Calculated properties

rhombohedral In4N9W6 (R3m) by r²SCAN+rVV10 -> formation energy from the elements -0.5 eV/atom
orthorhombic Al2BiLaO6 (Cmc21) by DFT-HSE06 -> theoretical band-gap energy 4.4 eV
Sc13Zr2N16 (I4/mmm) by DFT-r2SCAN -> average volume per atom 12 Å3/atom
triclinic bismuth nickelate (P-1) by r²SCAN+U -> magnetization M 0.0 μB/atom
monoclinic AlC23NSi23 (Cm) by the study of doping limits (r²SCAN, against HSE06's band edges) -> EF − EV at the p-type doping limit 1.11 eV, E_CBM − E_pin for n-type doping 0.28 eV, min(n-type doping limit below CBM, p-type doping limit above VBM) 0.28 eV
trigonal CBTS (P3121) by DFT-r2SCAN -> formation energy from the elements -1.0 eV/atom
cubic As4Ga3Na3O12 (F-43c) by DFT-r2SCAN -> compression modulus 39 GPa
orthorhombic As10Cs10Mg7Zn3 (Pmm2) by DFT-HSE06 -> theoretical band-gap energy 1.2 eV